DFT results

When an O atom (bonded to 4 In; 3.91 Å from the defect) at interstitial H (charge -1; as H on metal; nearest metals In at 2.0 Å, In at 2.0 Å, In at 2.3 Å, Zn at 3.0 Å and Zn at 3.0 Å) in amorphous indium gallium zinc oxide with an atomic ratio of In:Ga:Zn = 4:2:3 is calculated with HSE06 on r2SCAN geometries (remark: such values missed their lab check; a learned potential made the glass; usually not the lowest form at this charge; includes a lasting rearrangement of the glass), the NQCC C_Q for ¹⁷O is 2.44 MHz.
When an O atom (bonded to 1 In, 1 Ga and 2 Zn at 1.83 to 2.61 Å) in amorphous InGaZnO4 of low density (5.53 g/cm³) (defect-free, quenched sample 7) is calculated with LAK on r2SCAN geometries (remark: such values missed their lab check; a learned potential made the glass), the NQCC C_Q for ¹⁷O is 2.68 MHz.
We ran DFT-r2SCAN on an O atom (neighbours Zn at 1.86 Å (which has 3 O), Zn at 2.03 Å (5 O), In at 2.18 Å (6 O), In at 2.22 Å (6 O); 3.01 Å from the defect) at an O vacancy holding one H (charge +1; as H on metal; the missing O was bonded to 1 Ga and 2 Zn; nearest metals Ga at 1.9 Å, Zn at 2.0 Å, Zn at 2.3 Å, In at 3.0 Å and Ga at 3.4 Å) in amorphous indium gallium zinc oxide with an atomic ratio of In:Ga:Zn = 5:1:3 (remark: such values missed their lab check; a learned potential made the glass; the sign means little, as η is near 1) and found that its NQCC C_Q for ¹⁷O is 2.86 MHz and its EFG asymmetry parameter η is 0.98.
We ran DFT-r2SCAN on an O atom (of a hydroxyl; neighbours Ga at 1.88 Å (which has 5 O), In at 2.42 Å (5 O); H at 0.972 Å; 0.97 Å from the defect) at interstitial H (charge -1; as a hydroxyl; nearest metals Ga at 2.4 Å, In at 2.8 Å, In at 2.9 Å, In at 3.1 Å and Ga at 3.1 Å) in amorphous indium gallium zinc oxide with an atomic ratio of In:Ga:Zn = 3:2:1 (remark: such values missed their lab check; a learned potential made the glass; metals trap two of the electrons, and in HSE06 such forms are almost never as stable as charge +1; includes a lasting rearrangement of the glass) and found that its NQCC C_Q for ¹⁷O is -6.38 MHz and its EFG asymmetry parameter η is 0.80.
When an O atom (bonded to 1 In, 1 Ga and 1 Zn at 1.87 to 2.22 Å) in amorphous In-Ga-Zn oxide (In:Ga:Zn = 2:1:3) (defect-free, quenched sample 2) is calculated with DFT-r2SCAN (remark: such values missed their lab check; a learned potential made the glass), the NQCC C_Q for ¹⁷O is 4.26 MHz and the EFG asymmetry parameter η is 0.62.
When an O atom (bonded to 2 In, 1 Ga and 1 Zn at 2.00 to 2.24 Å) in amorphous indium gallium zinc oxide with an atomic ratio of In:Ga:Zn = 1:3:2 (defect-free, quenched sample 2) is calculated with HSE06 on r2SCAN geometries (remark: such values missed their lab check; a learned potential made the glass), the NQCC C_Q for ¹⁷O is -3.21 MHz.
We ran LAK on r2SCAN geometries on an O atom (bonded to 1 In, 1 Ga and 1 Zn at 1.83 to 2.11 Å) in amorphous indium gallium zinc oxide with an atomic ratio of In:Ga:Zn = 1:3:6 (defect-free, quenched sample 3) (remark: such values missed their lab check; a learned potential made the glass) and found that its NQCC C_Q for ¹⁷O is 4.73 MHz.
When an O atom (bonded to 1 In and 2 Ga; 3.10 Å from the defect) at interstitial H (charge -1; as a hydroxyl; nearest metals Ga at 2.3 Å, Ga at 2.4 Å, In at 2.6 Å, Ga at 2.8 Å and Ga at 3.0 Å) in amorphous In-Ga mixed oxide with a molar In-to-Ga ratio of 1:5 is calculated with LAK on r2SCAN geometries (remark: such values missed their lab check; a learned potential made the glass; metals trap two of the electrons, and in HSE06 such forms are almost never as stable as charge +1), the NQCC C_Q for ¹⁷O is 4.44 MHz.
When an O atom (bonded to 2 In, 1 Ga and 1 Zn; 3.15 Å from the defect) at interstitial H (charge -1; as H on metal; nearest metals In at 1.8 Å, In at 2.0 Å, In at 3.0 Å, Ga at 3.0 Å and Zn at 3.2 Å) in amorphous In-Ga-Zn oxide (In:Ga:Zn = 2:1:2) is calculated with HSE06 on r2SCAN geometries (remark: such values missed their lab check; a learned potential made the glass; usually not the lowest form at this charge), the NQCC C_Q for ¹⁷O is -1.42 MHz.
When an O atom (bonded to 1 In and 3 Zn; 2.80 Å from the defect) at interstitial H (charge -1; as H on metal; nearest metals Zn at 1.7 Å, In at 2.3 Å, In at 2.4 Å, In at 2.5 Å and In at 3.0 Å) in amorphous In-Ga-Zn oxide (In:Ga:Zn = 4:1:1) is calculated with LAK on r2SCAN geometries (remark: such values missed their lab check; a learned potential made the glass; usually not the lowest form at this charge; includes a lasting rearrangement of the glass; the sign means little, as η is near 1), the NQCC C_Q for ¹⁷O is 0.81 MHz.
We ran DFT-r2SCAN on an O atom (neighbours Ga at 1.93 Å (which has 4 O), In at 2.08 Å (5 O), In at 2.22 Å (6 O), In at 2.32 Å (6 O); 2.05 Å from the defect) at an O vacancy (charge +2; the missing O was bonded to 4 In; nearest metals In at 2.1 Å, In at 2.2 Å, In at 2.5 Å, In at 2.7 Å and Ga at 3.7 Å) in amorphous In-Ga oxide (In:Ga = 1:1) (remark: such values missed their lab check; a learned potential made the glass; the sign means little, as η is near 1) and found that its NQCC C_Q for ¹⁷O is 2.95 MHz and its EFG asymmetry parameter η is 0.91.
We ran LAK on r2SCAN geometries on an O atom (bonded to 3 In and 1 Ga; to 4 In without the defect; 2.51 Å from the defect) at interstitial H (charge -1; as a hydroxyl; nearest metals In at 2.5 Å, In at 2.7 Å, Zn at 2.7 Å, In at 2.8 Å and Ga at 3.0 Å) in amorphous indium gallium zinc oxide with an atomic ratio of In:Ga:Zn = 2:1:1 (remark: such values missed their lab check; a learned potential made the glass; metals trap two of the electrons, and in HSE06 such forms are almost never as stable as charge +1; includes a lasting rearrangement of the glass) and found that its NQCC C_Q for ¹⁷O is 1.22 MHz.
We ran DFT-r2SCAN on an O atom (bonded to 3 In; 3.50 Å from the defect) at an O vacancy (charge 0; the missing O was bonded to 4 In; nearest metals In at 1.8 Å, In at 2.0 Å, In at 2.8 Å, In at 2.8 Å and In at 3.7 Å) in amorphous In-Zn mixed oxide with a molar In-to-Zn ratio of 5:1 (remark: such values missed their lab check; a learned potential made the glass; the structure isn't a minimum in HSE06; it may ionize in a larger cell; includes a lasting rearrangement of the glass) and found that its NQCC C_Q for ¹⁷O is 3.64 MHz and its EFG asymmetry parameter η is 0.35.
We ran DFT-r2SCAN on an O atom (bonded to 3 In; 3.82 Å from the defect) at an O vacancy holding two H (charge +2; as one H on metal and a hydroxyl; the missing O was bonded to 3 In and 1 Zn; nearest metals In at 1.9 Å, In at 2.3 Å, Zn at 2.6 Å, In at 2.8 Å and In at 3.4 Å) in amorphous In-Ga-Zn oxide (In:Ga:Zn = 10:1:1) (remark: such values missed their lab check; a learned potential made the glass; the sign means little, as η is near 1) and found that its NQCC C_Q for ¹⁷O is -4.38 MHz and its EFG asymmetry parameter η is 0.98.
We ran DFT-r2SCAN on an O atom (bonded to 1 Ga and 3 Zn at 1.94 to 2.10 Å) in amorphous Ga-Zn mixed oxide with a molar Ga-to-Zn ratio of 1:1 (defect-free, quenched sample 1) (remark: such values missed their lab check; a learned potential made the glass) and found that its NQCC C_Q for ¹⁷O is -4.92 MHz and its EFG asymmetry parameter η is 0.22.
We ran LAK on r2SCAN geometries on an O atom (bonded to 2 In and 1 Ga; 3.72 Å from the defect) at interstitial H (charge -1; as H on metal; nearest metals Zn at 1.7 Å, In at 2.0 Å, Ga at 2.9 Å, Zn at 2.9 Å and Zn at 3.2 Å) in amorphous indium gallium zinc oxide with an atomic ratio of In:Ga:Zn = 3:1:2 (remark: such values missed their lab check; a learned potential made the glass; usually not the lowest form at this charge) and found that its NQCC C_Q for ¹⁷O is 4.67 MHz.
We ran LAK on r2SCAN geometries on an O atom (bonded to 4 Zn; 2.91 Å from the defect) at an O vacancy holding one H (charge -1; as H on metal; the missing O was bonded to 2 In and 2 Zn; nearest metals In at 1.6 Å, In at 1.9 Å, In at 2.5 Å, Zn at 2.5 Å and Zn at 2.8 Å) in amorphous indium gallium zinc oxide with an atomic ratio of In:Ga:Zn = 5:1:6 (remark: such values missed their lab check; a learned potential made the glass; it may ionize in a larger cell; metals trap two of the electrons, and in HSE06 such forms are almost never as stable as charge +1; includes a lasting rearrangement of the glass) and found that its NQCC C_Q for ¹⁷O is -1.22 MHz.
We ran DFT-r2SCAN on an O atom (bonded to 3 Ga at 1.84 to 1.90 Å) (the higher in coupling of 2 such) in amorphous Ga2O3 (defect-free, quenched sample 1) (remark: such values missed their lab check; a learned potential made the glass) and found that its NQCC C_Q for ¹⁷O is 5.36 MHz and its EFG asymmetry parameter η is 0.07.
When an O atom (bonded to 2 Ga and 1 Zn; 4.00 Å from the defect) at an O vacancy holding two H (charge 0; as two H on metals; the missing O was bonded to 4 Zn; nearest metals Zn at 1.9 Å, Zn at 2.0 Å, Zn at 2.1 Å, Zn at 2.1 Å and Zn at 3.7 Å) in amorphous indium gallium zinc oxide with an atomic ratio of In:Ga:Zn = 1:1:4 is calculated with DFT-r2SCAN (remark: such values missed their lab check; a learned potential made the glass; includes a lasting rearrangement of the glass), the NQCC C_Q for ¹⁷O is 5.18 MHz and the EFG asymmetry parameter η is 0.10.
When an O atom (bonded to 3 Ga; 2.99 Å from the defect) at interstitial H (charge +1; as a hydroxyl; nearest metals Ga at 2.5 Å, Ga at 2.5 Å, In at 2.6 Å, Ga at 2.7 Å and In at 3.1 Å) in amorphous indium gallium zinc oxide with an atomic ratio of In:Ga:Zn = 2:2:1 is calculated with HSE06 on r2SCAN geometries (remark: such values missed their lab check; a learned potential made the glass), the NQCC C_Q for ¹⁷O is 4.96 MHz.
When an O atom (bonded to 1 In and 3 Zn; 3.20 Å from the defect) at interstitial H (charge -1; as a hydroxyl; nearest metals Zn at 2.3 Å, Zn at 2.6 Å, Zn at 2.6 Å, Zn at 2.6 Å and Zn at 2.7 Å) in amorphous In-Zn mixed oxide with a molar In-to-Zn ratio of 1:2 is calculated with HSE06 on r2SCAN geometries (remark: such values missed their lab check; a learned potential made the glass; it may ionize in a larger cell; metals trap two of the electrons, and in HSE06 such forms are almost never as stable as charge +1; the sign means little, as η is near 1), the NQCC C_Q for ¹⁷O is -2.66 MHz.
We ran DFT-r2SCAN on an O atom (bonded to 3 In; 2.83 Å from the defect) at interstitial H (charge -1; as a hydroxyl; nearest metals Zn at 2.4 Å, Zn at 2.5 Å, In at 2.5 Å, In at 2.6 Å and In at 2.7 Å) in amorphous In-Zn mixed oxide with a molar In-to-Zn ratio of 1:1 (remark: such values missed their lab check; a learned potential made the glass; it may ionize in a larger cell; metals trap two of the electrons, and in HSE06 such forms are almost never as stable as charge +1; includes a lasting rearrangement of the glass) and found that its NQCC C_Q for ¹⁷O is 4.59 MHz and its EFG asymmetry parameter η is 0.35.
We ran r2SCAN with semicore states on an O atom (bonded to 1 In, 1 Ga and 1 Zn at 1.81 to 2.10 Å) in amorphous In-Ga-Zn oxide (In:Ga:Zn = 1:1:2) (defect-free, quenched sample 1) (remark: such values missed their lab check; a learned potential made the glass) and found that its NQCC C_Q for ¹⁷O is 5.40 MHz.